Simulation summary

At the r²SCAN+rVV10 level, a surface F atom (bonded to Si of the adsorbate; 0.7 Å above the adsorbate-free surface's top heavy atom) beside reacted SiMe3Cl (split into C3H9FSi (with F from the slab, with no bond to the surface) and Cl (on Zn)) on fluorinated wurtzite ZnO(0001), with 5.6 bridging F per nm² (coverage 0.92 per nm²) (remark: the slab has an unscreened polarization field; other products may be lower) shows a d(F–Si_ads) of 1.66 angstrom.
At the DFT (r2SCAN) level, a F interstitial defect next to Sn incorporated on the Ge sublattice in zinc-blende Si0.5Ge0.5 (ordered-alloy host, q=+1, quasi-Cs symmetry, formally C1) (remark: the defect has a further local mode, which wasn't calculated) shows a bond length r(F–Si) at the defect centre (64-site cell, one-point Brillouin-zone sampling) of 1.676 angstrom and a net spin magnetic moment of 0 Bohr magnetons.